Calculated properties

| Formula | Space group | System | Theory | Result |
|---|---|---|---|---|
| V$_{2}$Ir | Fd$\bar{3}$m, no. 227 | at the lattice parameters of Cr$_{2}$Ir | GGA-PBEsol | mean distance to the nearest neighbour 2.469 Å; mean distance from the V site to its 6 nearest neighbours 2.335 Å |
| Sc2Fe17 | R-3m | on the lattice of Y2Fe17 | GGA-PBEsol | mean distance to the nearest neighbour 2.421 Å; mean distance from the Sc site to its 19 nearest neighbours 3.010 Å |
| Mn2GeCl6 | C2/m | on the lattice of Mn2GeBr6 | r²SCAN+rVV10 | mean distance to the nearest neighbour 2.579 Å; mean distance from the Cl site to its 3 nearest neighbours 2.623 Å |
| ZrAgZn | P$\bar{6}$2m, no. 189 | [0001], [1$\bar{1}$00] shear strain component = +1.2% | r2SCAN meta-GGA | mean distance to the nearest neighbour 2.690 Å; shortest distance from Ag to its first shell of neighbours 2.611 Å; longest distance from Ag to its first shell of neighbours 2.932 Å |